crystal, space group, system, theory, mean NN distance [Å], distance between the top and bottom atomic planes of the slab [Å], shortest nearest-neighbor distance [Å]
LaYGe3, Cmcm, "(001) surface, 6.0 Å film", DFT (r2SCAN), 2.772, 4.422, 2.469